Computed values

tetragonal Cl$_{4}$Cu$_{7}$S$_{3}$ (#119) by r²SCAN => reflectivity difference ΔR between polarisations at λ = 555 nm 10 points
CaLu3CO3 (Pmmm, no. 47) by r²SCAN => reflectivity difference ΔR between polarisations at λ = 555 nm 11 points
trigonal CaN$_{3}$Zr$_{2}$ (#164) by r²SCAN => reflectivity difference ΔR between polarisations at λ = 555 nm 4 points
trigonal Ca$_{2}$F$_{2}$Te$_{4}$Y$_{3}$ (#164) by r2SCAN+rVV10 => reflectivity difference ΔR between polarisations at λ = 555 nm 2 points
monoclinic N$_{6}$Zr$_{5}$ (#12) by r²SCAN => reflectivity difference ΔR between polarisations at λ = 555 nm 6 points
Ca6Ti3Ta5N14 (P-3m1) by r²SCAN => reflectivity difference ΔR between polarisations at λ = 555 nm 8 points
rhombohedral N$_{4}$SrTi$_{3}$ (#166) by r²SCAN => reflectivity difference ΔR between polarisations at λ = 555 nm 4 points
LiCu2GaS4 (I-4) by r²SCAN => reflectivity difference ΔR between polarisations at λ = 555 nm 2 points